Computed values

[r²SCAN+rVV10] polar o-ZrO2 with 3.12% of the cations replaced by Mg and 1.56% of the O sites left vacant as compensation, ε_xx = ε_yy = -2% referred to the polar phase's (001) plane, this phase's own lowest-energy orientation, one SQS realization, Zr31MgO63: mean Bader charge of Mg = 1.77 e, mean Bader charge of Zr = 2.69 e, mean Bader charge of O = -1.35 e